Simulation summary

At the LDA (VWN) level, a two-dimensional (2D) nanosheet of ZrSSe (parallel bilayer, S-on-Zr stacking) shows a computed band gap of 0.31 eV.